Simulation summary

crystal; case; theory; result
gaseous SnH3Ph⁺; doublet, cation of: trihydrido(phenyl)tin; ωB97X-D3(BJ); "central atom–ligand distance d(Sn–H) 1.688 angstrom; central atom–ligand distance d(Sn–C) 2.203 angstrom; smallest angle between Sn–C and Sn–H bonds at the same Sn atom 102 deg; maximum C-Sn-H angle 105 deg; smallest H–Sn–H bond angle 114 deg; θ_max(H–Sn–H) 116 deg"
gaseous SnH2F⁻; singlet, anion of: fluorodihydridotin; ωB97X-D3(BJ); "central atom–ligand distance d(Sn–H) 1.801 angstrom; Sn–F distance 2.037 angstrom; smallest angle between Sn–F and Sn–H bonds at the same Sn atom 94 deg; maximum F-Sn-H angle 95 deg; θ_H-Sn-H 92 deg"